Q: What does DFT-r2SCAN give for the (100) surface plane of Pd8Nb [I4/mmm, #139] (16.5 Å slab)?
A: The surface energy is 1.94 J/m².

Task: estimate the DFT-HSE06 result for the (001) surface plane of PbBa2F6 [Immm, #71] (12.8 Å slab).
Answer: surface energy 0.44 J/m²

Task: estimate the r²SCAN+D4 result for the (010) surface plane of Al2InAs3 [Cc, #9] (18.5 Å slab).
Answer: surface energy 0.83 J/m²

Task: estimate the DFT-PBEsol result for the (11-20) surface plane of AgCo3Ir2 [P3m1, #156] (4.0 Å slab).
Answer: surface energy 2.57 J/m²

Q: What does r²SCAN+D3(BJ)-ATM give for the (010) surface plane of KCNSe [P21/c, #14] (11.2 Å slab)?
A: The surface energy is 0.20 J/m².

Task: estimate the DFT-HSE06 result for the (010) surface plane of BiYO4 [C2/c, #15] (16.6 Å slab).
Answer: surface energy 1.22 J/m²

Task: estimate the HISS result for the (11-20) surface plane of CuSrGe [P63/mmc, #194] (4.1 Å slab) (remark: doubtful: it includes the strain energy of another functional's geometry).
Answer: surface energy 0.91 J/m²

Task: estimate the r²SCAN+D3(BJ)-ATM+SOC result for the (010) surface of Zn5SSe2Te2 [Cm] (6.1 Å film) (remark: doubtful: it includes the strain energy of another functional's geometry).
Answer: surface energy 0.48 J/m²

Task: estimate the DFT-PBEsol result for the (100) surface of InAl4P2As3 [Imm2] (6.0 Å film).
Answer: surface energy 0.86 J/m²

Task: estimate the DFT-HSE06 result for the (100) surface plane of Au6HfMg5 [C2/m, #12] (7.0 Å slab) (remark: doubtful: it includes the strain energy of another functional's geometry).
Answer: surface energy 0.87 J/m²

Task: estimate the DFT-HSE06 result for the (010) surface plane of Zr3Hf2ScN6 [C2/m, #12] (14.4 Å slab) (remark: doubtful: it includes the strain energy of another functional's geometry).
Answer: surface energy 3.06 J/m²

Task: estimate the r²SCAN+SOC result for the (11-20) surface plane of BiCa2S [R-3m, #166] (6.0 Å slab).
Answer: surface energy 0.75 J/m²

Q: What does SevenNet-0 (machine-learned potential) give for the (110) surface plane of ReEuBa2O6 [Fm-3m, #225] (8.9 Å slab) (remark: not the ground state)?
A: The surface energy is 0.72 J/m².

Q: What does DFT (LDA) give for the (100) surface plane of Gd2S3-type Sc2O3 [Pnma, #62] (11.2 Å slab) (remark: doubtful: it includes the strain energy of another functional's geometry)?
A: The surface energy is 1.16 J/m².

Task: estimate the DFT-r2SCAN result for the (110) surface plane of NiCo3Mn4 [P4/mmm, #123] (10.0 Å slab).
Answer: surface energy 2.37 J/m²

Q: What does PET-OMat-S (machine-learned potential) give for the (100) surface of BeCdSe2 [Pna21] (10.1 Å film)?
A: The surface energy is 0.29 J/m².

Task: estimate the SevenNet-l3i5 (machine-learned potential) result for the (100) surface plane of BiScO3 [Pnma, #62] (8.8 Å slab).
Answer: surface energy 0.78 J/m²

Q: What does DFT-HSE06 give for the (10-10) surface of Ta2Nb [P-3m1] (16.1 Å film) (remark: doubtful: it includes the strain energy of another functional's geometry)?
A: The surface energy is 2.94 J/m².

Task: estimate the r²SCAN+D3(BJ) result for the (100) surface of LaOsGe3 [I4mm] (8.8 Å film).
Answer: surface energy 1.45 J/m²

Q: What does DFT-PBEsol give for the (10-11) surface plane of Mg2SrH6 [P-31m, #162] (10.0 Å slab)?
A: The surface energy is 0.47 J/m².

Q: What does PET-OMat-S (machine-learned potential) give for the (110) surface of PdCrO4 [I41md] (8.9 Å film)?
A: The surface energy is 1.11 J/m².

Q: What does DFT-PBEsol give for the (100) surface plane of Sr2TeH2 [I4/mmm, #139] (12.3 Å slab)?
A: The surface energy is 0.92 J/m².

Q: What does EAM (force field) give for the (100) surface plane of MoW3 [P4/nmm, #129] (9.4 Å slab)?
A: The surface energy is 2.86 J/m².

Task: estimate the N12 result for the (010) surface plane of Pt5Co [Cmmm, #65] (11.6 Å slab) (remark: doubtful: it includes the strain energy of another functional's geometry).
Answer: surface energy 1.90 J/m²

Task: estimate the DFT-r2SCAN result for the (001) surface of Pt2Ni [I41/amd] (5.7 Å film).
Answer: surface energy 2.39 J/m²

Q: What does HSEsol give for the (010) surface plane of AlNb5 [Cmmm, #65] (20.4 Å slab) (remark: doubtful: it includes the strain energy of another functional's geometry)?
A: The surface energy is 2.82 J/m².

Task: estimate the DFT (LDA) result for the (110) surface plane of InRu4Sc5 [P4/mmm, #123] (6.8 Å slab) (remark: doubtful: it includes the strain energy of another functional's geometry).
Answer: surface energy 2.15 J/m²

Q: What does rev-vdW-DF2 give for the (001) surface plane of Pb2SrF6 [Immm, #71] (18.6 Å slab) (remark: doubtful: it includes the strain energy of another functional's geometry)?
A: The surface energy is 0.38 J/m².

Task: estimate the PET-OMat-S (machine-learned potential) result for the (10-10) surface of MgNi2In [P63/mmc] (11.1 Å film).
Answer: surface energy 1.52 J/m²

Q: What does DFT-r2SCAN give for the (100) surface of Ca2LaIr [Pnma] (3.8 Å film)?
A: The surface energy is 0.66 J/m².

Q: What does r²SCAN+SOC give for the (100) surface plane of PtRb2Te2 [Immm, #71] (8.0 Å slab)?
A: The surface energy is 0.70 J/m².

Q: What does mBEEF give for the (110) surface plane of Bi2In2Au3 [C2/m, #12] (8.1 Å slab) (remark: doubtful: it includes the strain energy of another functional's geometry)?
A: The surface energy is 0.41 J/m².